Computed values

O at an interstitial site in amorphous In-Zn oxide (In:Zn = 1:1 at. ratio) (at a site where it rests at charge 0 as a peroxide ion, with O bonded to Zn at 1.94 Å, In at 2.22 Å, Zn at 2.38 Å, and O bonded to Zn at 1.95 Å, In at 2.28 Å, Zn at 2.47 Å) was studied in r²SCAN (remark: a learned potential made the glass; not checked against measurements, and a related check on crystals missed; the RPA puts such levels lower in energy; one site in one model), where its transition level below conduction band (0/-2) equals 0.39 eV.
N on O's site in amorphous In-Ga-Zn oxide (In:Ga:Zn = 3:1:1) (at an O site originally bonded to In at 2.10 Å, In at 2.18 Å, In at 2.23 Å, In at 2.40 Å) was studied in DD-PBE0 (remark: a learned potential made the glass; not checked against measurements, and a related check on crystals missed; one site in one model), where its transition level below conduction band (+1/-1) equals 1.45 eV and its transition level above valence band (+1/-1) equals 1.63 eV.
the self-trapped-hole peroxide state (q = +2) in a-In-Ga-Zn-O with In:Ga:Zn = 1:4:1 (localized within a few Å of an O site at the valence band maximum, originally coordinated by two Ga (1.83, 1.84 Å) and one Zn (1.96 Å)) was studied in HSE (remark: a learned potential made the glass; not checked against measurements, and a related check on crystals missed; one site in one model), where its transition level below conduction band (+2/0) equals 1.89 eV and its transition level above valence band (+2/0) equals 1.03 eV.
interstitial O in amorphous In-Ga oxide (In:Ga = 3:1) (at a site where it rests at charge 0 as a peroxide ion, with O bonded to In at 2.09 Å, In at 2.23 Å, and O bonded to In at 2.20 Å, In at 2.22 Å) was studied in DD-PBE0 (remark: a learned potential made the glass; not checked against measurements, and a related check on crystals missed; one site in one model), where its transition level below conduction band (0/-2) equals 0.82 eV and its transition level above valence band (0/-2) equals 2.13 eV.